1. CaMgAuAl (C2/m): DFT (r2SCAN) reflectance (λ = 450 nm) 58 %, reflectance (λ = 550 nm) 57 %, reflectance (λ = 633 nm) 58 %, reflectance (λ = 650 nm) 59 %
2. SrLa2Sn9 (P4/mmm): DFT (r2SCAN) reflectance (λ = 450 nm) 69 %, reflectance (λ = 550 nm) 74 %, reflectance (λ = 633 nm) 77 %, reflectance (λ = 650 nm) 77 %
3. MgRhPt (Imma): DFT (r2SCAN) reflectance (λ = 450 nm) 65 %, reflectance (λ = 550 nm) 66 %, reflectance (λ = 633 nm) 68 %, reflectance (λ = 650 nm) 69 %
4. V2W3Mo3 (Immm): DFT (r2SCAN) reflectance (λ = 450 nm) 55 %, reflectance (λ = 550 nm) 56 %, reflectance (λ = 633 nm) 60 %, reflectance (λ = 650 nm) 61 %
5. Sr2Al3Si (R-3m): DFT (r2SCAN) reflectance (λ = 450 nm) 55 %, reflectance (λ = 550 nm) 60 %, reflectance (λ = 633 nm) 63 %, reflectance (λ = 650 nm) 64 %
6. Mg2RhIr (Cm): DFT (r2SCAN) reflectance (λ = 450 nm) 62 %, reflectance (λ = 550 nm) 60 %, reflectance (λ = 633 nm) 56 %, reflectance (λ = 650 nm) 56 %
7. Mo4Fe3 (P6/mmm): DFT (r2SCAN) reflectance (λ = 450 nm) 61 %, reflectance (λ = 550 nm) 64 %, reflectance (λ = 633 nm) 65 %, reflectance (λ = 650 nm) 66 %
8. Sc2Cu5Zn12 (R-3m): DFT (r2SCAN) reflectance (λ = 450 nm) 39 %, reflectance (λ = 550 nm) 54 %, reflectance (λ = 633 nm) 64 %, reflectance (λ = 650 nm) 65 %
9. La2Ru2Sn2N (C2/m): DFT (r2SCAN) reflectance (λ = 450 nm) 48 %, reflectance (λ = 550 nm) 47 %, reflectance (λ = 633 nm) 46 %, reflectance (λ = 650 nm) 46 %
10. MgAu2Al (P63/mmc): DFT (r2SCAN) reflectance (λ = 450 nm) 67 %, reflectance (λ = 550 nm) 65 %, reflectance (λ = 633 nm) 63 %, reflectance (λ = 650 nm) 63 %
11. VMnAl2 (F-43m): DFT (r2SCAN) reflectance (λ = 450 nm) 43 %, reflectance (λ = 550 nm) 47 %, reflectance (λ = 633 nm) 55 %, reflectance (λ = 650 nm) 57 %
12. TiV2Cu (P4mm): DFT (r2SCAN) reflectance (λ = 450 nm) 53 %, reflectance (λ = 550 nm) 56 %, reflectance (λ = 633 nm) 57 %, reflectance (λ = 650 nm) 57 %
13. Sc6IrSb2 (P-62m): DFT (r2SCAN) reflectance (λ = 450 nm) 36 %, reflectance (λ = 550 nm) 36 %, reflectance (λ = 633 nm) 43 %, reflectance (λ = 650 nm) 45 %
14. Ta2NbMo (F-43m): DFT (r2SCAN) reflectance (λ = 450 nm) 53 %, reflectance (λ = 550 nm) 55 %, reflectance (λ = 633 nm) 53 %, reflectance (λ = 650 nm) 54 %
15. Sc3Cu4Ge2 (P-62m): DFT (r2SCAN) reflectance (λ = 450 nm) 51 %, reflectance (λ = 550 nm) 50 %, reflectance (λ = 633 nm) 50 %, reflectance (λ = 650 nm) 50 %
16. SrLa4As5 (Immm): r2SCAN+rVV10 reflectance (λ = 450 nm) 26 %, reflectance (λ = 550 nm) 28 %, reflectance (λ = 633 nm) 27 %, reflectance (λ = 650 nm) 28 %